{"formula": "NiSn", "sg": "No. 59", "xc": "HSE03", "electronic DOS in a window of about ±0.2 eV centered on the Fermi energy [states/eV per atom]": 0.298, "average Fermi velocity [10⁵ m/s]": 7.581}
{"formula": "Ba₂PdCuSb₂", "sg": "No. 187", "xc": "mBEEF", "electronic DOS in a window of about ±0.2 eV centered on the Fermi energy [states/eV per atom]": 0.238}